| Formula | Symmetry | Functional | ħω_p [eV] | rms band velocity at the Fermi level [×10⁵ m/s] | ρ0λ product [×10⁻¹⁶ Ω m²] | Minimum plasma frequency [eV] | Largest principal plasma frequency [eV] | Figure of merit ρλ along the optimal transport axis [×10⁻¹⁶ Ω m²] |
|---|---|---|---|---|---|---|---|---|
| La₃Y₄Ag | No. 123 | r2SCAN meta-GGA | 2.99 | 3.91 | 22.1 | 1.21 | 3.55 | 15.7 |